Simulation summary

With r2SCAN+U, we obtain for MnThI6 (space group C2/m, no. 12) a calculated E_g of 2.69 eV.